DFT results

HSE06 gives tetragonal ZnPb₄SeTe₄ [#139] a calculated direct gap Eg,dir of 1.328 eV and a median of the energy distribution of optical transitions of 2.615 eV.

r2SCAN predicts that orthorhombic GaPt₃Y₄ [#25] (-1% equibiaxial strain in (001)) has a density of states within about 0.2 eV of the Fermi energy of 0.691 states/eV per atom, an E(ε) − E(0) of 1.775 meV atom⁻¹ and an average in-plane stress (tensile positive) of -1.254 GPa.

r2SCAN predicts that rhombohedral BiGaCd₂O₆ [#146] has a calculated E_gap of 0.4 eV.

HSE06 predicts that orthorhombic Zr₇HfN₈O₄ [#44] has a formation energy from the elements of -2.3 eV/atom.

SevenNet-0 (machine-learned potential) predicts that PtAgF4 [C2/m] has a formation energy from the elements of -1.2 eV/atom.

HSE06 predicts that trigonal Al₂In₃BP₆ [#156] (pressure: 3 GPa) has a mean atomic volume of 21 A^3/atom.

r2SCAN predicts that rhombohedral ZnCd₇SeTe₇ [#160] (-1% equibiaxial strain in (0001)) has a strain along the (0001) plane normal of 0.795 %.

LDA predicts that orthorhombic CuNiY [#51] (remark: doubtful: it includes the strain energy of another functional's geometry) has a formation energy from the elements of -0.3 eV/atom.

As measured, ZrSi (Pnma) has a formation enthalpy of -37 kcal/mol (FeB type, 298 K). r2SCAN gives FeB-type ZrSi a formation energy from the elements of -1.0 eV/atom.

N12 predicts that rhombohedral AlPdSr₂ [#160] has a formation energy from the elements of -0.4 eV/atom.

PBEsol gives GaBPAs [R3m] (+1.2% biaxial strain in the (0001) plane) a mean atomic volume of 17 A^3/atom.

r²SCAN-L predicts that tetragonal CoCeGeH [#129] (-0.8% equibiaxial strain in (110)) (remark: doubtful: the average over energy may be far from the value at the Fermi level itself, and can even change the other way) has a density of states within about 0.2 eV of the Fermi energy of 1.112 states/eV per atom.

MS0 gives C4H9P7 [P21/m] a density of states within about 0.4 eV of the Fermi energy of 0.078 states/eV per atom.

GW (G0W0@PBEsol) predicts that Mg8SSe7 [P3m1] (-1.5% biaxial strain in the (0001) plane) has a calculated direct gap Eg,dir of 4.063 eV.

TM gives monoclinic Al₄AgMgBa₂ [#12] (-0.8% uniaxial strain parallel to [010]) a density of states within about 0.2 eV of the Fermi energy of 0.683 states/eV per atom.

PBEsol predicts that monoclinic Pt₂CoFe₉ [#12] has a mean atomic volume of 12 A^3/atom.